Computed values

Compound & Symmetry & Theory & Result \\
\hline
Ca$_2$ZnRuO$_6$ & C2/m & DFT-r2SCAN & average spin moment per Ru atom including induced moments 1.98 Bohr magnetons \\
Rb$_3$Co$_2$F$_7$ & I4/mmm & r2SCAN+U & average spin moment per Co atom including induced moments 3 Bohr magnetons \\